We ran PBEsol on HSE06 geometries on Re_Al in α-Al₂O₃ (charge +2, spin 1, about C1 symmetry, nucleus: Al with 6 O at 1.84 to 1.96 Å, 3.33 Å from the atom with the most spin, the lower in axial coupling's size of 2 such) and found that its quadrupole coupling eQVzz/h of ²⁷Al is -1.53 MHz and its net spin on the atom (in its Voronoi cell) is 0.006 electrons.

When Pd_Al in wurtzite AlN (charge 0, spin 3/2, about C3v symmetry, nucleus: Al with 4 N at 1.87 to 1.90 Å, 3.11 Å from the atom with the most spin, mean of 3 alike) is calculated with PBEsol on HSE06 geometries, the quadrupole coupling eQVzz/h of ²⁷Al is 2.50 MHz and the net spin on the atom (in its Voronoi cell) is 0.009 electrons.